r²SCAN predicts that Ag7Se3F (Cm, No. 8) has an energy of formation of -0.3 eV/atom. r²SCAN gives HfTa(AsO4)3 (R3c, No. 161) an energy above hull of 0.0 meV/atom, a cohesive energy of 5.49 eV/atom, a density of 4.60 g/cm³ and a formation energy with spin-orbit coupling of -2.136 eV/atom. HSE predicts that Mn3O4F2 (C2/m) has a sizes of the largest moments within atomic spheres (Mn) of 3.37 μB. r²SCAN gives Ca2Ni4RhGe3 (P-4m2, No. 115) an electrons per atom (filled shells, Ge 4p) of 3.3 and a band centre from the Fermi level (filled shells, Ge 4p) of -3.45 eV.